{"formula": "Ba3SrCd2Sb4", "sg": "Cm", "xc": "r²SCAN", "hole mass (harmonic mean over directions) [m_e]": 0.261, "highest zone-centre vibration of the computed cell [cm⁻¹]": 139.7, "energy of mixing from Ba2CdSb2 and Sr2CdSb2 in the Cmc21 structure [meV/atom]": -8.867}
{"formula": "K3AuI2", "sg": "I4/mmm", "xc": "HISS+SOC", "calculated smallest direct gap [eV]": 3.601, "hole mass (harmonic mean over directions) [m_e]": 4.196, "shear modulus (Hill average) [GPa]": 5.83, "Young's modulus (Hill average) [GPa]": 14.89, "elastic constant C11 [GPa]": 18.59, "elastic constant C12 [GPa]": 11.73}
{"formula": "PdPtCo₂Si₂", "sg": "P4mm", "case": "+0.75% uniaxial deformation along [110]", "xc": "PET-OMat-S (machine-learned potential)", "remark": "without LO-TO splitting", "highest zone-center phonon [cm-1]": 418}
{"formula": "Nb₂FeSr₃O₉", "sg": "P3̄m1", "xc": "vdW-DF", "magnetic moment [μB/atom]": 0.27}
{"formula": "Zn₂HgCdS₄", "sg": "P4̄2m", "case": "+1.8% shear deformation between [110] and [001]", "xc": "Hartree-Fock+SOC", "calculated smallest direct gap [eV]": 8.069}
{"formula": "AlB2-type TiB2", "sg": "P6/mmm", "xc": "CHGNet 0.3.0 (machine-learned potential)", "lowest optical phonon at the zone centre (negative if imaginary) [cm⁻¹]": 215.9}
{"formula": "TiCrCN", "sg": "R3m", "case": "at 7.5 GPa", "xc": "PET-OMat-S (machine-learned potential)", "volume [Å³/atom]": 9.0}
{"formula": "Ba₂Zn₂SiPb", "sg": "P6̄m2", "xc": "LAK", "remark": "doubtful: it includes the strain energy of another functional's geometry", "formation energy [eV/atom]": -0.39}
{"formula": "SrCuO6I", "sg": "P312", "case": "+0.75% uniaxial strain along [1-100]", "xc": "PBEsol+SOC", "largest spin moment on one atom [μB]": 0.872, "largest orbital moment on one atom, in size [μB]": 0.074}
{"formula": "ZrSeTe", "sg": "P63mc", "xc": "HSE06+D3(BJ)", "density of states within about 0.2 eV of the Fermi level [states/eV per atom]": 0.130}
{"formula": "Mo₂SrSi₂C", "sg": "P4/mmm", "case": "+3.6% shear deformation between [100] and [001]", "xc": "r²SCAN", "density of states within about 0.2 eV of the Fermi level [states/eV per atom]": 0.419, "energy relative to the unstrained cell [meV/atom]": 6.122, "shear stress [GPa]": 3.284}
{"formula": "TiSiO₄", "sg": "I4̄", "case": "under biaxial strain of +1% in the (001) plane", "xc": "SevenNet-0 (machine-learned potential)", "energy relative to the unstrained cell [meV/atom]": 1.050, "mean in-plane stress, positive in tension [GPa]": 0.806}